DFT results

With r2SCAN+rVV10, we obtain for C10H8N4I4 (P-1) a shortest C–H distance of 1.08 angstrom, a shortest N–N distance of 1.25 angstrom, a shortest C–N distance of 1.34 angstrom, a shortest C–C distance of 1.38 angstrom, a shortest N–I distance of 2.39 angstrom and a shortest I–I distance of 2.84 angstrom.
Calculations on C9H4MnN2O4 (P21/c, monoclinic) with r2SCAN+rVV10 yield a shortest N–H distance of 1.03 angstrom, a shortest C–H distance of 1.08 angstrom, a shortest C–O distance of 1.23 angstrom, a shortest C–N distance of 1.32 angstrom, a shortest C–C distance of 1.39 angstrom and a shortest Mn–O distance of 2.06 angstrom.